Simulation summary

compound	system	method	mean length of its O–Si bonds with the surface prior to the kick [Å]	initial Bader charge of the O recoil atom [e]
Si0.5Ge0.5(100)-(2×1), with one H on each dimer atom, then modified (added O: 3.3 per nm²)	recoil ejection of O from the surface, kick along the outward normal to the O atom, which has 2 O-Si bonds to the surface and lies 1.36 Å below the highest atom, 1.22 nm² cell at 0 K	r²SCAN	1.64	-1.62